crystal  space group  method  result
PuInO4  Cmmm  r2SCAN+U  electrons per atom (filled shells, In 5s) 0.5; band centre from the valence band top (filled shells, In 5s) -5.43 eV; electrons per atom (filled shells, In 5p) 0.7; band centre from the valence band top (filled shells, In 5p) -3.68 eV; electrons per atom (filled shells, Pu 6d) 1.5; band centre from the valence band top (filled shells, Pu 6d) -3.45 eV
As2Cl4F6  P4/n  r2SCAN+rVV10  bulk over shear modulus 2.02; longitudinal sound speed 3.00 km/s; transverse sound speed 1.63 km/s; mean sound speed 1.82 km/s; Debye temperature 205 K; minimum lattice thermal conductivity 0.50 W/(m K)
TmRuGa3  Pm-3m  r²SCAN  absorption of a small sphere in water (400 to 700 nm) 13 μm²/μm³; absorption of a small sphere in water (700 to 1350 nm) 4.8 μm²/μm³
Co3Cr  Pmmn  r²SCAN  interband ε2 (0.5 eV) 82; interband ε2 (0.75 eV) 40; interband ε2 (1 eV) 38; interband ε2 (1.25 eV) 54; interband ε2 (1.5 eV) 52; interband ε2 (2 eV) 41